Calculated properties

[DFT-LDA] polar o-HfO2 co-doped on the cation sublattice with Ba (3.12%) and Mo (3.12%), σ = 0, Hf30BaMoO64 SQS (one configuration), monodomain, direction 1 = longest axis, direction 3 = +P defined from the fluorite structure (remark: not checked against measurements; functionals disagree widely): piezoelectric stress coefficient e33 = -1.69 C m⁻²
[DFT-LDA] ZrO2:(Y,H) in the polar Pca2₁ phase, 6.25% cation-site Y and 3.12% anion-site H, σ = 0, Zr30Y2O62H2 SQS (one configuration), monodomain, direction 1 = longest axis, direction 3 = +P defined from the fluorite structure (remark: not checked against measurements): piezoelectric stress coefficient e33 = -1.68 C m⁻², piezoelectric stress coefficient e31 = -0.97 C m⁻², piezoelectric stress coefficient e32 = -1.63 C m⁻², piezoelectric stress coefficient e15 = -0.12 C m⁻², piezoelectric stress coefficient e24 = 0.73 C m⁻²
[r²SCAN+rVV10] Li-Ta co-doped wurtzite GaN with 16.7% Li and 16.7% Ta on the cation sites, σ = 0, monodomain, single SQS configuration, Ga32Li8Ta8N48 (remark: not checked against measurements; functionals disagree widely): piezoelectric stress coefficient e33 = 1.13 C m⁻²
[DFT (PBEsol)] orthorhombic Pca2_1 Hf0.5Zr0.5O2:Sr (3.12% of cation sites) with compensating vacancies on 1.56% and additional uncompensated vacancies on 1.56% of the O sites, σ = 0, Zr16Hf15SrO62 SQS (one configuration), monodomain, direction 1 = longest axis, direction 3 = +P defined from the fluorite structure (remark: not checked against measurements): piezoelectric stress coefficient e33 = -0.99 C m⁻², piezoelectric stress coefficient e31 = -0.85 C m⁻², piezoelectric stress coefficient e32 = -1.15 C m⁻², piezoelectric stress coefficient e15 = 0.05 C m⁻², piezoelectric stress coefficient e24 = 0.80 C m⁻²
[hybrid DFT (HSE06)] polar o-HfO2 co-doped on the cation sublattice with Al (6.25%) and Mo (3.12%), σ = 0, Hf29Al2MoO64 SQS (one configuration), monodomain, direction 1 = longest axis, direction 3 = +P defined from the fluorite structure (remark: not checked against measurements): piezoelectric stress coefficient e33 = -1.89 C m⁻², piezoelectric stress coefficient e31 = -3.15 C m⁻², piezoelectric stress coefficient e32 = -1.74 C m⁻², piezoelectric stress coefficient e15 = -0.66 C m⁻², piezoelectric stress coefficient e24 = 0.51 C m⁻²
[DFT (PBEsol)] polar orthorhombic (Pca21) ZrO2 with La on 12.5% of the cation sites and Mo on 6.25% of the cation sites, stress-free, one quasi-random Zr26La4Mo2O64 cell, single domain, axis 1 the long one and 3 along the polarization as counted from fluorite (remark: not checked against measurements): piezoelectric stress coefficient e33 = -1.89 C m⁻², piezoelectric stress coefficient e31 = -1.98 C m⁻², piezoelectric stress coefficient e32 = -1.44 C m⁻², piezoelectric stress coefficient e15 = -0.16 C m⁻², piezoelectric stress coefficient e24 = 0.79 C m⁻²
[DFT (r2SCAN)] o-HfO2 (Pca2_1) anion-doped with Se on 6.25% of the anion sublattice, cell and ions relaxed to zero stress, Hf32O60Se4 cell, single-domain state, 1 along the long axis, 3 along P measured from the fluorite phase (remark: not checked against measurements): piezoelectric stress coefficient e33 = -1.42 C m⁻², piezoelectric stress coefficient e31 = -1.24 C m⁻², piezoelectric stress coefficient e32 = -0.74 C m⁻², piezoelectric stress coefficient e15 = -0.13 C m⁻², piezoelectric stress coefficient e24 = 0.45 C m⁻²
[DFT (PBEsol)] Cd-doped wurtzite ZnS with Cd on 16.7% of cation sites, σ = 0, monodomain, single SQS configuration, Zn40Cd8S48 (remark: not checked against measurements): piezoelectric stress coefficient e33 = 0.23 C m⁻², piezoelectric stress coefficient e31 = -0.17 C m⁻², piezoelectric stress coefficient e15 = -0.12 C m⁻², effective thin-film piezoelectric coefficient e31,f = -0.25 C m⁻²
[DFT (r2SCAN)] polar orthorhombic (Pca21) ZrO2 with Ca on 6.25% of the cation sites and Ta on 12.5% of the cation sites, stress-free, one quasi-random Zr26Ta4Ca2O64 cell, single domain, axis 1 the long one and 3 along the polarization as counted from fluorite (remark: not checked against measurements): piezoelectric stress coefficient e33 = -1.43 C m⁻², piezoelectric stress coefficient e31 = -2.10 C m⁻², piezoelectric stress coefficient e32 = -1.85 C m⁻², piezoelectric stress coefficient e15 = -0.21 C m⁻², piezoelectric stress coefficient e24 = 1.04 C m⁻²
[DFT-LDA] polar o-ZrO2 co-doped on the cation sublattice with La (12.5%) and W (6.25%), σ = 0, Zr26La4W2O64 SQS (one configuration), monodomain, direction 1 = longest axis, direction 3 = +P defined from the fluorite structure (remark: not checked against measurements): piezoelectric stress coefficient e33 = -2.19 C m⁻², piezoelectric stress coefficient e31 = -0.79 C m⁻², piezoelectric stress coefficient e32 = -0.73 C m⁻², piezoelectric stress coefficient e15 = -0.01 C m⁻², piezoelectric stress coefficient e24 = 1.18 C m⁻²
[r²SCAN+rVV10] polar orthorhombic (Pca21) Hf0.25Zr0.75O2 with La on 12.5% of the cation sites and compensating vacancies on 3.12% of the O sites, stress-free, one quasi-random Zr21Hf7La4O62 cell, single domain, axis 1 the long one and 3 along the polarization as counted from fluorite (remark: not checked against measurements; the polar phase is strongly distorted): piezoelectric stress coefficient e33 = -0.56 C m⁻², piezoelectric stress coefficient e31 = -0.20 C m⁻², piezoelectric stress coefficient e32 = -0.72 C m⁻², piezoelectric stress coefficient e15 = 0.12 C m⁻², piezoelectric stress coefficient e24 = 0.62 C m⁻²
[DFT (r2SCAN)] polar o-Hf0.5Zr0.5O2 co-doped on the cation sublattice with La (6.25%) and Ta (6.25%), biaxially strained (+2%) (001) film, one Hf14Zr14La2Ta2O64 special quasi-random supercell, monodomain state, direction 1 the long axis and direction 3 the polar axis, with P measured from fluorite (remark: not checked against measurements): piezoelectric stress coefficient e33 = -3.13 C m⁻², piezoelectric stress coefficient e31 = -5.94 C m⁻², piezoelectric stress coefficient e32 = -3.21 C m⁻², piezoelectric stress coefficient e15 = -0.96 C m⁻², piezoelectric stress coefficient e24 = 0.12 C m⁻²
[DFT-LDA] wurtzite Zn0.67Mg0.33O with Si on 4.17% of the cation sites and compensating vacancies on 4.17% of the cation sites, stress-free, one quasi-random Zn28Mg16Si2O48 cell, single domain (remark: not checked against measurements): piezoelectric stress coefficient e33 = 1.51 C m⁻², piezoelectric stress coefficient e31 = -0.56 C m⁻², piezoelectric stress coefficient e15 = -0.45 C m⁻², effective thin-film piezoelectric coefficient e31,f = -1.42 C m⁻²
[r²SCAN+rVV10] polar o-ZrO2 co-doped on the cation sublattice with Sc (6.25%) and W (3.12%), σ = 0, Zr29Sc2WO64 SQS (one configuration), monodomain, direction 1 = longest axis, direction 3 = +P defined from the fluorite structure (remark: not checked against measurements): piezoelectric stress coefficient e33 = -1.77 C m⁻², piezoelectric stress coefficient e31 = -2.04 C m⁻², piezoelectric stress coefficient e32 = -2.00 C m⁻², piezoelectric stress coefficient e15 = -0.31 C m⁻², piezoelectric stress coefficient e24 = 0.71 C m⁻²
[DFT-LDA] polar o-Hf0.5Zr0.5O2 co-doped on the cation sublattice with La (6.25%) and W (3.12%), σ = 0, Zr15Hf14La2WO64 SQS (one configuration), monodomain, direction 1 = longest axis, direction 3 = +P defined from the fluorite structure (remark: not checked against measurements): piezoelectric stress coefficient e33 = -1.79 C m⁻², piezoelectric stress coefficient e31 = -1.51 C m⁻², piezoelectric stress coefficient e32 = -1.51 C m⁻², piezoelectric stress coefficient e15 = -0.18 C m⁻², piezoelectric stress coefficient e24 = 0.75 C m⁻²
[hybrid DFT (HSE06)] polar orthorhombic (Pca21) ZrO2 with Ca on 6.25% of the cation sites and Nb on 12.5% of the cation sites, stress-free, one quasi-random Zr26Nb4Ca2O64 cell, single domain, axis 1 the long one and 3 along the polarization as counted from fluorite (remark: not checked against measurements): piezoelectric stress coefficient e33 = -1.32 C m⁻², piezoelectric stress coefficient e31 = -2.62 C m⁻², piezoelectric stress coefficient e32 = -1.99 C m⁻², piezoelectric stress coefficient e15 = -0.31 C m⁻², piezoelectric stress coefficient e24 = 0.90 C m⁻²